{"compound": "Lu₂Co(SO₄)₂(TeO₃)₂", "space_group": "P1̄", "method": "r2SCAN+U", "elastic tensor component C45 [GPa]": -2.2, "elastic tensor component C46 [GPa]": -7.3, "elastic tensor component C56 [GPa]": 0.9}
{"compound": "lithium silver manganese iodide LiAgMnI₄", "space_group": "I4̄", "method": "r2SCAN+U+rVV10", "shortest Li–I bond length [Å]": 2.73, "shortest Mn–I bond length [Å]": 2.73, "shortest Ag–I bond length [Å]": 2.83}